DFT results

cubic AlAs, C–O defect pair (C_As–O_As), charge state 0, Cs symmetry by PBEsol at r2SCAN's lattice (remark: further local modes may be missing) => length of the shortest C–Al bond at the defect center in a supercell of 64 lattice sites with single-k-point sampling 1.960 Å, average O–Al bond length (3 bonds of the defect O, 64-site supercell, single k-point) 1.931 Å